Compound; Space group; Case; Theory; Remark; Result; measured
Sb2SSeTe; -; nanosheet, +3% biaxial strain in its plane; MACE-MPA-0 (machine-learned potential); -; "elastic strain energy 10.69 meV per atom; avg. in-plane σ2D (tension > 0) 1.834 N/m"; -
rhombohedral ordered Sn0.125Si0.875; R3m; -; PET-OMat-S (machine-learned potential); -; enthalpy of formation 0.09 eV atom⁻¹; -
monoclinic NbVW2; P2/m; P2/m order with 50% unlike pairs; LDA; -; N(E) within ~0.4 eV of EF 0.775 states/eV per atom; -
Cu3Au-type Cu3Pd; -; -; SevenNet-l3i5 (machine-learned potential); -; compression modulus 152 GPa; -
tetragonal EuRuAl3; P4/mmm; -; PBE+U; -; "unit-cell edge length a 6.569 Å; length of lattice vector c 6.547 Å"; -
rhombohedral Fe2MnNi; R-3m; -; GGA-PBEsol; doubtful; enthalpy of formation 0.02 eV atom⁻¹; -
Bi2Se3; -; sheet, +1.6% biaxial strain in its plane; GGA-PBEsol; -; "⟨dNN⟩ 2.774 Å; vertical height h between the lowest and highest atoms 6.054 Å; distance from bismuth to the closest atom in its first coordination shell 2.705 Å; distance from bismuth to the furthest atom in its first coordination sphere 3.167 Å"; -
tetragonal FeCo3PtNi3; P-4m2; -0.8% uniaxial strain along [001]; GGA-PBE; -; net spin moment 1.24 μ_B/atom; -
tetragonal Co4NiSi10; I4/m; -; GGA-PBEsol; -; enthalpy of formation -0.58 eV atom⁻¹; -
trigonal Sn3SeTe2; P-3m1; +2.4% biaxial strain in the (0001) plane; r²SCAN; -; frequency of the lowest Γ-point optical mode (negative values denote imaginary frequencies) -69.47 cm⁻¹; -
orthorhombic nickelous sulfate; Cmcm; -; rSCAN; -; largest single-site spin moment (m_max) 1.672 Bohr magnetons; ordered moment 2.1 μB (CrVO4 type, for Ni, neutron diffraction)
Ga2NAs; Cm; on the lattice of Ga2NP; r²SCAN; -; N(E) within ~0.4 eV of EF 0.033 states/eV per atom; -